Simulation summary

MoNbZrB7 (R-3m) by GGA-PBE => bulk modulus K 271 GPa
Tl2C15F2 (P1) by r2SCAN+rVV10 => bulk modulus K 103 GPa
Ta2KO4F3 (I4/mmm) by r2SCAN+rVV10 => bulk modulus K 87 GPa
Be5Fe (F-43m) by GGA-PBE => bulk modulus K 140 GPa
NiTa4B4H (Immm) by r²SCAN => bulk modulus K 286 GPa
Os2Re2P (P6_3/mmc) by GGA-PBE => bulk modulus K 336 GPa
LaNiZn (P-62m) by GGA-PBE => bulk modulus K 70 GPa
Sc(OH)F2 (Pmc21) by r²SCAN => bulk modulus K 80 GPa
La3Nb2N6 (I4/mmm) by r²SCAN => bulk modulus K 165 GPa
PtLuC2 (Amm2) by r²SCAN => bulk modulus K 170 GPa
CsCl-type GaIr (Pm-3m) by r²SCAN => bulk modulus K 246 GPa
MoIrSi (Pnma) by r²SCAN => bulk modulus K 275 GPa
Mn2BaP2 (I4/mmm) by r2SCAN+rVV10 => bulk modulus K 57 GPa
VOF (Fddd) by GGA-PBE => bulk modulus K 175 GPa
Re3W2ScB4 (Pmmm) by r²SCAN => bulk modulus K 321 GPa
L11 CuPt by GGA-PBE => bulk modulus K 198 GPa
C (Fd-3m) by r²SCAN => bulk modulus K 451 GPa [experiment: bulk modulus 443 GPa (diamond, polycrystal, CVD diamond)]
Cr2EuAs2 (I4/mmm) by r²SCAN => bulk modulus K 62 GPa
BaAl2O7B2 (Cm), no spin by r²SCAN => bulk modulus K 63 GPa
Mg2Au3Ga (P-3m1) by GGA-PBE => bulk modulus K 84 GPa
ZnIr2Cr (P6_3/mmc) by r²SCAN => bulk modulus K 221 GPa
RuSeS (Pca2_1) by r²SCAN => bulk modulus K 164 GPa
AuCsTe2 (P4/mbm) by r2SCAN+rVV10 => bulk modulus K 21 GPa
Au2Ni3Hf (Pmn2_1) by r²SCAN => bulk modulus K 194 GPa